Simulation summary

1. IrNi3Si2 (space group P-6m2, #187): TM density of states within about 0.2 eV of the Fermi level 0.571 states/eV per atom
2. CoPd (space group Pmma), +3% biaxial strain in the (001) plane: LDA density of states within about 0.2 eV of the Fermi level 1.214 states/eV per atom, mean Fermi velocity 2.476 10⁵ m/s, spin polarisation near the Fermi level -77.12 %, largest spin moment on one atom 1.853 μB, energy relative to the unstrained cell 26.00 meV/atom, mean in-plane stress, positive in tension 10.33 GPa; vs expt.: unstrained CoPd (phase not stated): ordered moment = 2 μB (for Co, neutron diffraction)